r2SCAN gives the Mn-Rh compound Mn5Rh (No. 38) a D(EF) of 0.63 per eV per atom.
r2SCAN predicts that the Sr-Ca compound Sr3Ca (No. 221) has a D(EF) of 0.81 per eV per atom.
r2SCAN predicts that the Ni-Pd compound Ni7Pd (No. 187) has a D(EF) of 1.37 per eV per atom.
r2SCAN+U predicts that W3O7F (No. 65) has a D(EF) of 0.11 per eV per atom.